Computed values

r2SCAN with spin–orbit coupling run on trigonal RuRh4Pt7 (space group P-3m1, No. 164) finished: magnetocrystalline anisotropy K = 0.90 MJ/m³, MCA energy = 0.25 meV per magnetic atom
r²SCAN run on Na2InGaBr4 (space group P2/m) finished: r²SCAN bandgap excluding SOC = 2.58 eV
r2SCAN+rVV10 run on Cs2H2Te (space group C2/c) finished: volume per atom = 34 Å³ per atom
r2SCAN+U run on cubic CaBi4Cu3O12 (space group Im-3, No. 204) finished: EFG asymmetry (Cu) = 0.46, magnitude of e²qQ/h at the Cu site = 35.0 MHz, highest NQR transition frequency for Cu = 18.1 MHz, principal EFG component Vzz at the O site = -9.55 ×10²¹ V/m², EFG asymmetry (O) = 0.63, magnitude of e²qQ/h at the O site = 5.91 MHz